Crystal, Symmetry, Case, Method, Remark, Result
V2NAs, "P63/mmc, no. 194", -, HSE06, without LO-TO splitting, highest zone-center phonon 591 cm⁻¹
MoNbV4, "F-43m, no. 216", -, MS2, -, computed band gap 0.00 eV
ZrCoBi, "F-43m, no. 216", under uniaxial strain of -1% in the [110] direction, LDA, -, volume 18.8 Å³ per atom
Ti6IrBi, "Pm-3, no. 200", "(001) biaxial strain, ε = +1%", HISS, -, "energy relative to the unstrained cell 3.296 meV/atom; mean in-plane stress, positive in tension 3.059 GPa"